DFT results

amorphous InGaZnO4 with a low mass density of 4.75 g cm⁻³, O atom (bonded to 2 In and 2 Zn; 3.95 Å from the defect) at an O vacancy (charge 0; the missing O was bonded to 2 Ga and 1 Zn; nearest metals Ga at 2.1 Å, Ga at 2.4 Å, Zn at 2.6 Å, In at 3.6 Å and In at 3.6 Å) | LAK on r2SCAN geometries (remark: such values missed their lab check; a learned potential made the glass) | NQCC C_Q for ¹⁷O: 1.78 MHz
Pca2₁ HfO2 with Lu on 12.5% and Nb on 12.5% of the cation sites, 0 GPa, Hf24Lu4Nb4O64 quasirandom supercell, single configuration, single domain, 1-axis on the long axis, 3-axis on the polarization vector as defined from cubic fluorite | DFT-HSE06 (remark: not checked against measurements) | elastic modulus C11: 314 GPa | elastic modulus C22: 392 GPa | elastic modulus C33: 387 GPa | elastic modulus C23: 122 GPa | elastic modulus C13: 85 GPa | elastic modulus C12: 115 GPa